First-principles data

a-SiO2 slab with 4.1 surface OH per nm², reaction O-H* + HfCp(OMe)3 → O-Hf(C5H5)(OMe)2* + MeOH (HfCp(OMe)3 = (cyclopentadienyl)trimethoxohafnium) at a full inhibitor layer of acetic acid (bound by AcOH + OH* → C2H3O2* + H2O; 3.4 per nm²), supercell area 1.45 nm², p_gas = 10 Pa by transition-state theory on rev-vdW-DF2//r2SCAN+rVV10 (remark: not checked against measurements; one patch of a glass that a learned potential made; the slab has a lower form; with estimated vibrations) → log₁₀ of the net reaction rate per surface site (s⁻¹) at 150 °C, side reactions ignored -5.1, log₁₀ of the net reaction rate per surface site (s⁻¹) at 250 °C, side reactions ignored -5.3, log₁₀ of the net reaction rate per surface site (s⁻¹) at 350 °C, side reactions ignored -5.4